Calculated properties

- FeRh3Ir4 in C2/m: r2SCAN Fe–Ir nearest-neighbor distance 2.65 angstrom, Rh–Ir nearest-neighbor distance 2.67 angstrom
- Zn2SnSb3 in Cc, 121Sb Mössbauer spectrum: r2SCAN+rVV10 average isomer shift relative to InSb -0.12 mm/s